Computed values

In2GeTe6 [C2/c, #15]
functional: SevenNet-0 (machine-learned potential)
cell volume per atom: 43.0 A^3/atom

AlZnCa6 [I4/mmm, #139], (100) surface, thickness t = 10.5 Å
functional: DFT-HSE06
DOS near EF (about ±0.2 eV): 0.552 states/eV per atom

ZnHfMg [P4/nmm, #129]
functional: DFT-HSE06
DOS near EF (about ±0.2 eV): 0.415 states/eV per atom

HfK2H6 [P-62m, #189], (10-10) surface, thickness t = 16.3 Å
functional: DFT-PBEsol
valence band maximum below the vacuum level: 3.95 eV

Ba2Sr2P2O [I4/mmm], (100) surface, 4.8 Å film
functional: DFT-PBEsol
valence band maximum below the vacuum level: 2.33 eV

AlWTi2 [P4/mmm, #123], neutral antisite W on the Ti sublattice, 32 atoms per supercell
functional: DFT-HSE06
DOS near EF (about ±0.4 eV): 0.428 states/eV per atom

AuRhZr [I4mm, #107], (100) surface, thickness t = 8.5 Å
functional: WC
remark: doubtful: it includes the strain energy of another functional's geometry
specific surface energy: 2.29 J m⁻²

Ag3RbTe2 [P-3m1, #164]
functional: BLYP
calculated largest gap near EF: 2.067 eV
calculated energy of the lowest unoccupied state relative to the highest occupied state: 2.067 eV

InNiSc2 [P4/mmm, #123]
functional: DFT-HSE06
DOS near EF (about ±0.2 eV): 0.437 states/eV per atom
mean carrier speed at the Fermi energy: 5.568 10⁵ m/s

VSe2 (vanadium(IV) selenide), freestanding sheet
functional: DFT-PBEsol
workfunction: 5.47 eV

C16 CuAl2
functional: DFT-PBEsol
optical reflectance for 589 nm light: 73.37 %
refractive index at 589 nm: 3.184
absorption index k at 589 nm: 5.506
refractive index at 193 nm: 0.529
absorption index k at 193 nm: 2.125

ZrSb [Cmcm, #63], (010) surface, thickness t = 15.6 Å
functional: r2SCAN+SOC
calculated bandgap energy: 0.00 eV

Fe4ZrCaSi4 [P4/mmm, #123], neutral vacancy on the Zr sublattice, 40-atom supercell, elemental reference states
functional: OFR2
remark: doubtful: it includes the strain energy of another functional's geometry
defect formation enthalpy ΔHf: 4.43 eV

NbZr2HfN4 [P4/mmm, #123], Na-on-Zr substitution, sublattice concentration 1/8
functional: TM
DOS near EF (about ±0.4 eV): 0.328 states/eV per atom

In11Ti5 [P4mm, #99], Sn-on-In substitution (site 1 of 7), sublattice concentration 1/22
functional: DFT (LDA)
remark: doubtful: it includes the strain energy of another functional's geometry
energy of substitution: 0.20 eV

Cd5S4Se [R-3m, #166], (11-20) surface, thickness t = 3.8 Å
functional: DFT-r2SCAN
avg. NN distance rNN: 2.505 angstrom
film thickness measured between the outermost atomic centers: 2.526 angstrom
closest atom–atom distance: 2.487 angstrom